{"compound": "H-covered 4H-SiC(0001)", "system": "reaction CH4(g) + H* → CH3* + H2(g) (exchange with a surface group; the two bonds swap partners) at a surface Si atom, 0.98 nm² cell", "method": "r2SCAN+rVV10", "length of the new C-Si bond in the product [Å]": 1.87}